DFT results

| Compound | Symmetry | Case | Method | E<sub>form</sub> [eV atom⁻¹] | experimental value |
|---|---|---|---|---|---|
| NaAg(CO<sub>3</sub>)<sub>2</sub> | I4/m, #87 | - | r2SCAN | -1.2 | - |
| Lu<sub>2</sub>O<sub>3</sub> | Pnma, #62 | spin-unpolarized | PBE | -3.4 | Lu2O3 (body-centred cubic, Ia-3): formation enthalpy -448.9 kcal/mol (298.15 K) |
| LuAgSn | P6<sub>3</sub>mc, #186 | - | PBE | -0.5 | - |
| CsZnIrF<sub>6</sub> | Imma, #74 | - | r2SCAN | -2.3 | - |
| Rb<sub>2</sub>NiAs<sub>2</sub> | I4/m, #87 | - | r2SCAN | -0.4 | - |
| YCl<sub>2</sub>F | P6<sub>3</sub>/mmc, #194 | - | r2SCAN+rVV10 | -3.3 | - |
| Ca2CrCl6 | P-1 | - | r2SCAN+rVV10 | -2.3 | - |
| ordered Rb<sub>0.5</sub>K<sub>0.5</sub>Br | Fm-3m, #225 | - | r2SCAN0 | -2.0 | - |
| BaAg<sub>3</sub>(PO<sub>4</sub>)<sub>2</sub> | C2/m, #12 | - | r2SCAN | -1.8 | - |
| Pd<sub>3</sub>S<sub>4</sub>Cl<sub>2</sub> | C2/m, #12 | - | rev-vdW-DF2 | -0.4 | - |
| K<sub>2</sub>AgMnCl<sub>6</sub> | I4/m, #87 | - | r2SCAN+U | -1.6 | - |
| Na2O2 | P-62m | - | r2SCANh | -1.2 | formation enthalpy -1.33 eV/atom (hexagonal, 298 K) |
| Li<sub>3</sub>Mn<sub>2</sub>NiAs<sub>3</sub> | P4/nmm, #129 | - | r2SCAN | -0.6 | - |
| K<sub>3</sub>Au<sub>3</sub>Bi<sub>2</sub> | I-43m, #217 | - | r2SCAN+rVV10 | -0.3 | - |
| PbMgSiO<sub>4</sub> | Cc, #9 | - | PBE | -2.3 | - |
| YFe<sub>2</sub>P<sub>2</sub> | I4/mmm, #139 | - | r2SCAN | -0.9 | - |
| NaLiTe | F-43m, #216 | - | r2SCAN+rVV10 | -1.1 | - |
| Li<sub>5</sub>Ni<sub>2</sub>NbO<sub>8</sub> | P2/c, #13 | - | r2SCAN | -2.1 | - |
| TaRhPt | Imm2, #44 | - | r2SCAN | -0.7 | - |
| BaCu<sub>2</sub>F<sub>7</sub> | Imma, #74 | - | r2SCAN | -2.5 | - |
| ScCrS<sub>2</sub> | P-3m1, #164 | - | r2SCAN | -1.5 | - |
| LiAlS<sub>2</sub> | I-42d, #122 | - | r2SCANh | -1.5 | - |
| K2Cu2GeS4 | C222 | - | r2SCAN+rVV10 | -0.8 | - |
| Li<sub>5</sub>Ca<sub>2</sub>Pu<sub>3</sub>N<sub>7</sub> | R3m, #160 | - | r2SCAN | -1.1 | - |